Simulation summary

As4 Ni2 Sr1 [Fddd]
functional: r2SCAN meta-GGA
shear elastic modulus: 22 GPa
modulus of elasticity: 59 GPa

As3 Be2 P1 Sn2 [C2]
functional: r2SCAN meta-GGA
shear elastic modulus: 49 GPa
modulus of elasticity: 119 GPa

ZnGeAsP [I212121]
functional: r2SCAN meta-GGA
shear elastic modulus: 49 GPa
modulus of elasticity: 122 GPa

Br2 H1 N3 Sr6 [P-3m1]
functional: r2SCAN meta-GGA
shear elastic modulus: 31 GPa
modulus of elasticity: 76 GPa

B2 Co5 Ge1 Li2 [P4/mbm]
functional: r2SCAN meta-GGA
shear elastic modulus: 88 GPa
modulus of elasticity: 222 GPa

Be1 Si1 Ta2 [P2<sub>1</sub>/m]
functional: r2SCAN meta-GGA
shear elastic modulus: 150.5 GPa
modulus of elasticity: 366 GPa

Ni2In-type MnNiGa
functional: r2SCAN meta-GGA
shear elastic modulus: 67 GPa
modulus of elasticity: 174 GPa

chalcopyrite BeSnP<sub>2</sub>
functional: r2SCAN+rVV10
shear elastic modulus: 55 GPa
modulus of elasticity: 135 GPa

Ba1 In1 Pb1 [Pnma]
functional: r2SCAN meta-GGA
shear elastic modulus: 15.4 GPa
modulus of elasticity: 40 GPa

Cu6 In1 O8 [Fm-3m]
functional: r2SCAN meta-GGA
shear elastic modulus: 42 GPa
modulus of elasticity: 115 GPa

rutile titanium dioxide [P4<sub>2</sub>/mnm]
functional: r2SCAN+U+rVV10
shear elastic modulus: 119 GPa
modulus of elasticity: 307 GPa
observed: shear modulus = 113.1 GPa (rutile), Young's modulus = 290 GPa (rutile)

CsS3Br2 [P-1]
functional: r2SCAN+rVV10
shear elastic modulus: 5 GPa
modulus of elasticity: 12 GPa

Ge1 O8 Zr3 [I-42m]
functional: r2SCAN meta-GGA
shear elastic modulus: 64 GPa
modulus of elasticity: 175 GPa

As1 Mn1 Ni1 [Pnma]
functional: r2SCAN meta-GGA
shear elastic modulus: 40 GPa
modulus of elasticity: 108 GPa

S1 Si1 Y2 [R-3m]
functional: r2SCAN+rVV10
shear elastic modulus: 47 GPa
modulus of elasticity: 116 GPa

FeGa [R-3m]
functional: r2SCAN meta-GGA
shear elastic modulus: 53 GPa
modulus of elasticity: 139 GPa

Sc2CdH2 [I4/mmm]
functional: r2SCAN meta-GGA
shear elastic modulus: 53 GPa
modulus of elasticity: 130 GPa

Li1 Mo8 O44 P8 [P-1]
functional: r2SCAN+U
shear elastic modulus: 33 GPa
modulus of elasticity: 82 GPa

Co1 Fe6 Ge1 [R-3m]
functional: r2SCAN meta-GGA
shear elastic modulus: 70 GPa
modulus of elasticity: 185 GPa

bismuth oxysulfide (Bi<sub>2</sub>O<sub>2</sub>S) [Pnnm]
functional: r2SCAN+rVV10
shear elastic modulus: 26 GPa
modulus of elasticity: 69 GPa

Al5 Nd3 Ni2 [P4/mbm]
functional: r2SCAN meta-GGA
shear elastic modulus: 44 GPa
modulus of elasticity: 113 GPa

Cl6 Li3 Tl1 [R3]
functional: r2SCAN meta-GGA
shear elastic modulus: 12 GPa
modulus of elasticity: 32 GPa

Al2 Ca1 O7 Sb2 [R32]
functional: r2SCAN meta-GGA
shear elastic modulus: 29 GPa
modulus of elasticity: 77 GPa

Sc3Co2 [C2/m]
functional: r2SCAN meta-GGA
shear elastic modulus: 30 GPa
modulus of elasticity: 79 GPa

LaNbSi3 [P63/mmc]
functional: r2SCAN meta-GGA
shear elastic modulus: 80 GPa
modulus of elasticity: 196 GPa

Al2 Se2 Te1 [I4<sub>1</sub>md]
functional: r2SCAN meta-GGA
shear elastic modulus: 19 GPa
modulus of elasticity: 46 GPa

TaMo [Pm-3m]
functional: r2SCAN meta-GGA
shear elastic modulus: 80 GPa
modulus of elasticity: 217 GPa

Gd2S3-type Sc2O3 [Pnma]
functional: r2SCAN meta-GGA
shear elastic modulus: 82 GPa
modulus of elasticity: 213 GPa
observed: Sc2O3 (cubic, Ia-3): shear modulus = 90 GPa (293 K), Young's modulus = 220 GPa (293 K)

C15 HfNi<sub>2</sub>
functional: DFT (PBEsol)
shear elastic modulus: 94 GPa
modulus of elasticity: 243 GPa

pinchite (Hg<sub>5</sub>O<sub>4</sub>Cl<sub>2</sub>)
functional: r2SCAN+rVV10
shear elastic modulus: 14 GPa
modulus of elasticity: 40 GPa

Cs2 Li2 O4 Si1 [P-1]
functional: r2SCAN meta-GGA
shear elastic modulus: 22 GPa
modulus of elasticity: 57 GPa

cubic lead titanate [Pm-3m]
functional: r2SCAN meta-GGA
shear elastic modulus: 103 GPa
modulus of elasticity: 263 GPa
observed: PbTiO3 (P4mm): Young's modulus = 81 GPa (298 K)